Simulation summary

formula; symmetry; system; functional; remark; result
Pb7SnSe8; #225; -; HSE06; -; volume 29.1 Å³ per atom
ZrCu2Ga; #194; -; r²SCAN; -; energy of formation -0.37 eV per atom
Nb2Co7; #12; -1.6% biaxial strain in the (100) plane; PBEsol; doubtful; energy relative to the unstrained cell 4.826 meV/atom
TiB4; #71; -; PBEsol; -; density of states within about 0.2 eV of the Fermi level 0.278 states/eV per atom
Ba2OHI; #2; P-1 order with 57% unlike pairs; r²SCAN; -; calculated band gap 3.40 eV
TaPCl; #8; -1% biaxial strain in the (001) plane; MS0; -; density of states within about 0.2 eV of the Fermi level 0.304 states/eV per atom
MoAg4; #139; -; EAM (force field); -; lowest optical phonon at the zone centre (negative if imaginary) 59.80 cm⁻¹
CaPdPtGe2; #119; -; AM05; -; energy of formation -0.74 eV per atom
NiCu4Al2; #107; -; EAM (force field); "doubtful: it relaxed to a cell whose proportions differ from the given one's by over 8%; without LO-TO splitting"; top optical phonon 261 cm⁻¹
AgAuB2S4; #82; -; PBEsol; -; calculated band gap 1.66 eV
CsNiIrCl6; P312; -; SevenNet-l3i5+D3(BJ) (machine-learned potential); -; "elastic constant C44 6.61 GPa; Poisson's ratio (Hill average) 0.334; longitudinal speed of sound in a polycrystal 3.028 km/s; transverse speed of sound in a polycrystal 1.510 km/s; elastic Debye temperature 166.2 K"
Ca4Ni4Si3Ge; #146; +4.5% biaxial strain in the (0001) plane, other dimensions held; PBEsol; -; calculated band gap 0.00 eV